When the tetragonal bismuth oxyfluoride (001)/cubic copper(I) bromide (100) interface is calculated with r2SCAN+rVV10 with HSE06 band edges (remark: this method missed its lab check), the conduction offset (film less substrate) is -0.17 eV.
We ran r2SCAN+rVV10 with HSE06 band edges on Fm-3m NaBr(110) on I4/mmm Bi2O2Se(103) (remark: this method missed its lab check) and found that its conduction offset (film less substrate) is 3.21 eV.
When Fd-3m Ge(100) on I4mm Pb2ZrTiO6(110) [perovskite (100)] is calculated with r2SCAN+rVV10 with HSE06 band edges (remark: this method missed its lab check), the conduction offset (film less substrate) is 0.50 eV.
We ran r2SCAN+rVV10 with HSE06 band edges on the rhombohedral KTbS2(10-14)/rhombohedral thallium bismuth sulfide (10-14) interface (remark: 4f levels left out; this method missed its lab check) and found that its conduction offset (film less substrate) is 1.49 eV.
When the cubic indium antimonide (110)/cubic YNiBi(110) interface is calculated with r2SCAN+rVV10 with HSE06 band edges (remark: this method missed its lab check), the conduction offset (film less substrate) is -0.65 eV.
When Pbcn BiVO4(010) on P-3m1 BaMg2Sb2(0001) is calculated with r2SCAN+rVV10 with HSE06 band edges (remark: this method missed its lab check), the conduction offset (film less substrate) is -0.85 eV.
When the rhombohedral thallium bismuth sulfide (10-11)/tetragonal tin dioxide (100) interface is calculated with r2SCAN+rVV10 with HSE06 band edges (remark: this method missed its lab check), the conduction offset (film less substrate) is 0.36 eV.
When the rhombohedral germanium telluride (11-20)/tetragonal lead chlorofluoride (001) interface is calculated with r2SCAN+rVV10 with HSE06 band edges (remark: this method missed its lab check), the conduction offset (film less substrate) is -0.09 eV.
When R3m GeTe(11-20) on R-3m KNdTe2(10-11) is calculated with r2SCAN+rVV10 with HSE06 band edges (remark: 4f levels left out; this method missed its lab check), the conduction offset (film less substrate) is -0.19 eV.
We ran r2SCAN+rVV10 with HSE06 band edges on the trigonal CaMg2Sb2(0001)/tetragonal PZT 50/50 (110) [perovskite (100)] interface (remark: this method missed its lab check) and found that its conduction offset (film less substrate) is 0.97 eV.
We ran r2SCAN+rVV10 with HSE06 band edges on the tetragonal calcium peroxide (001)/orthorhombic Na2PtO2(001) interface (remark: this method missed its lab check) and found that its conduction offset (film less substrate) is 0.33 eV.
We ran r2SCAN+rVV10 with HSE06 band edges on the MoSi2-type OsAl2(001)/orthorhombic bismuth trifluoride (010) interface (remark: this method missed its lab check) and found that its conduction offset (film less substrate) is 0.72 eV.
When the tetragonal AlGaAs2(112) [zincblende (110)]/orthorhombic Bi2GeO5(100) interface is calculated with r2SCAN+rVV10 with HSE06 band edges (remark: this method missed its lab check), the conduction offset (film less substrate) is 1.08 eV.
We ran r2SCAN+rVV10 with HSE06 band edges on the cubic lead sulfide (100)/hexagonal tungsten diselenide (0001) interface (remark: this method missed its lab check) and found that its conduction offset (film less substrate) is -0.33 eV.
When the monoclinic vanadium pentoxide (001)/rhombohedral GST124(0001) interface is calculated with r2SCAN+rVV10 with HSE06 band edges (remark: this method missed its lab check), the conduction offset (film less substrate) is -0.01 eV.
We ran r2SCAN+rVV10 with HSE06 band edges on I4mm Pb2ZrTiO6(100) [perovskite (110)] on Cmc21 Sr2Nb2O7(010) (remark: this method missed its lab check) and found that its conduction offset (film less substrate) is 0.63 eV.
We ran r2SCAN+rVV10 with HSE06 band edges on the orthorhombic bismuth metasilicate (100)/cubic platinum diphosphide (110) interface (remark: this method missed its lab check) and found that its conduction offset (film less substrate) is -0.28 eV.
We ran r2SCAN+rVV10 with HSE06 band edges on the tetragonal barium molybdate (112)/rhombohedral thallium bismuth sulfide (0001) interface (remark: this method missed its lab check) and found that its conduction offset (film less substrate) is 1.41 eV.
When the orthorhombic molybdenum trioxide (100)/cubic polonium dioxide (110) interface is calculated with r2SCAN+rVV10 with HSE06 band edges (remark: this method missed its lab check), the conduction offset (film less substrate) is -1.07 eV.
When the M-LiTa3O8(110)/rhombohedral germanium telluride (11-20) interface is calculated with r2SCAN+rVV10 with HSE06 band edges (remark: this method missed its lab check), the conduction offset (film less substrate) is 0.16 eV.
When the cubic cesium lead fluoride (100)/tetragonal Ba2ZrO4(001) interface is calculated with r2SCAN+rVV10 with HSE06 band edges (remark: this method missed its lab check), the conduction offset (film less substrate) is -0.71 eV.
We ran r2SCAN+rVV10 with HSE06 band edges on the cubic gallium arsenide (110)/orthorhombic palladium diselenide (001) interface and found that its conduction offset (film less substrate) is 0.83 eV.
When Fm-3m Li2O(111) on R-3m GeSb2Te4(0001) is calculated with r2SCAN+rVV10 with HSE06 band edges (remark: this method missed its lab check), the conduction offset (film less substrate) is 5.65 eV.
When I4/mcm Ba3TiS5(001) on P4/nmm BiOF(001) is calculated with r2SCAN+rVV10 with HSE06 band edges (remark: this method missed its lab check), the conduction offset (film less substrate) is 0.47 eV.
We ran r2SCAN+rVV10 with HSE06 band edges on the monoclinic bismuth oxide (10-1)/tetragonal strontium orthotitanate (001) interface and found that its conduction offset (film less substrate) is 0.25 eV.
We ran r2SCAN+rVV10 with HSE06 band edges on Fm-3m PbTe(100) on Pn-3m SiC2N4(100) (remark: this method missed its lab check) and found that its conduction offset (film less substrate) is -3.12 eV.
When the cubic lead selenide (110)/rhombohedral RbDyS2(10-14) interface is calculated with r2SCAN+rVV10 with HSE06 band edges (remark: 4f levels left out; this method missed its lab check), the conduction offset (film less substrate) is -1.79 eV.
When the cubic rubidium hexachlorostannate (111)/cubic lead sulfide (111) interface is calculated with r2SCAN+rVV10 with HSE06 band edges (remark: this method missed its lab check), the conduction offset (film less substrate) is -0.18 eV.
We ran r2SCAN+rVV10 with HSE06 band edges on the benitoite-type BaTiSi3O9(0001)/rhombohedral Bi2Te2Se(0001) interface (remark: this method missed its lab check) and found that its conduction offset (film less substrate) is 2.17 eV.
We ran r2SCAN+rVV10 on I-42d AgAlSe2(101) on I-42d MgGeAs2(101), fit 2 (remark: this method missed its lab check) and found that its conduction offset (film less substrate) is -0.06 eV.
We ran r2SCAN+rVV10 with HSE06 band edges on the orthorhombic yttrium fluoride (010)/cubic lead sulfide (100) interface (remark: this method missed its lab check) and found that its conduction offset (film less substrate) is 3.32 eV.
We ran r2SCAN+rVV10 with HSE06 band edges on the monoclinic bismuth oxide (10-1)/cubic silicon(100) interface and found that its conduction offset (film less substrate) is 0.27 eV.